Calculated properties

Formula; Symmetry; Theory; Electronic density of states near the Fermi level (within about 0.4 eV) [states/eV per atom]
Al5S6; C2/m; r2SCAN; 0.229
Sc4GeTe3; Cmmm; r2SCAN; 0.496